Q: What does r²SCAN give for Pd6Mg2B [#225]?
A: The bulk elastic modulus is 153 GPa.

Q: What does r²SCAN give for MgCd2Sn2Te5 [R-3m]?
A: The bulk elastic modulus is 49 GPa.

Task: estimate the AM05 result for wurtzite HgTe [P63mc].
Answer: bulk elastic modulus 41 GPa
Experimentally, HgTe (F-43m) has a bulk modulus of 47.59 GPa.

Q: What does BEEF-vdW give for TlRhS2 [#160]?
A: The bulk elastic modulus is 62 GPa.

Q: What does optB88-vdW give for half-Heusler LiInGe?
A: The bulk elastic modulus is 40 GPa.

Q: What does Stillinger-Weber (force field) give for Cd3Hg4STe6 [#160]?
A: The bulk elastic modulus is 45 GPa.

Task: estimate the rev-vdW-DF2 result for BSe [Fm-3m].
Answer: bulk elastic modulus 116 GPa

Q: What does HSE06 give for Rb2CaMgBi2 [P-4m2]?
A: The bulk elastic modulus is 18 GPa.

Q: What does MACE-MPA-0 (machine-learned potential) give for LiYbGa [#187]?
A: The bulk elastic modulus is 31 GPa.

Q: What does r²SCAN give for TaV2Ni6Zn3 [#65]?
A: The bulk elastic modulus is 193 GPa.

Task: estimate the PET-OMAD-S (machine-learned potential) result for Ti3Ta2N4 [C2/m] (at 4 GPa).
Answer: bulk elastic modulus 281 GPa

Q: What does PBEsol give for CsLi2I3 [#115]?
A: The bulk elastic modulus is 15 GPa.